DFT results

Q: What does r²SCAN give for La2CaTiO6 (R-3)?
A: The computed VBM–CBM gap is 3.72 eV.

Q: What does HSE give for Sr6Ag3AlSn2 (C2, no. 5) (uniaxial strain ε = +1% along [001])?
A: The mean atomic volume is 33.9 Å³ per atom.